Computed values

DFT-LDA run on ZrO2:Sr (Pca2₁, 3.12% cation-site substitution, 1.56% of O sites vacant for charge balance), (001) film at -2% biaxial strain, one quasi-random Zr31SrO63 cell, single domain, axis 1 the long one and 3 along the polarization as counted from fluorite (remark: not checked against measurements; functionals disagree widely) finished: d33,f along the film normal = -3.36 pm/V
GGA-PBEsol run on Ca-Hf co-doped wurtzite AlN with 16.7% Ca and 16.7% Hf on the cation sites, (0001) film at +3% biaxial strain, one quasi-random Al32Ca8Hf8N48 cell, single domain (remark: the same calculation in r2SCAN+rVV10 missed its lab check) finished: d33,f along the film normal = 18.50 pm/V
GGA-PBEsol run on wurtzite AlN with Zn on 8.33% of the cation sites and Hf on 8.33% of the cation sites, (0001) film at -3% biaxial strain, one quasi-random Al40Zn4Hf4N48 cell, single domain (remark: the same calculation in r2SCAN+rVV10 missed its lab check) finished: d33,f along the film normal = 3.50 pm/V
r2SCAN meta-GGA run on Mg-Zr co-doped wurtzite AlN with 16.7% Mg and 16.7% Zr on the cation sites, (0001) film at +2% biaxial strain, one quasi-random Al32Mg8Zr8N48 cell, single domain (remark: the same calculation in r2SCAN+rVV10 missed its lab check) finished: d33,f along the film normal = 15.83 pm/V